Calculated properties

Formula  Symmetry  Case  Functional  Density of electronic states g(E) within roughly 0.4 eV on either side of the Fermi level [states/eV per atom]
YZrN₂  R-3m  -  DFT-HSE06  0.183
A15 V₃Ge  -  substitutional In impurity at the vanadium site, 1 in 24  r2SCAN+rVV10  0.909
MgPtPdAg  Pmmm  neutral Ag-on-Pt antisite, 32-atom cell  DFT-PBEsol  0.388
Ti₃Pd₅  P4/mmm  substitutional Cd impurity at the Pd site (next to 5 Pd and 5 Ti), 5% Cd  DFT-r2SCAN  0.697
D022 TaAl₃  I4/mmm  substitutional Sb impurity at the Ta site, 1 in 9  DFT-r2SCAN  0.303
SrY2Al9  R-3m  neutral Y interstitial, 48-atom cell  HSEsol  0.391
D022 VNi₃  I4/mmm  -  DFT-r2SCAN  0.757
Ba₄IrCuZn₂  P-6m2  neutral vacancy on the Ba sublattice (next to 3 Ir and 3 Zn), 32-atom cell  optPBE-vdW  0.704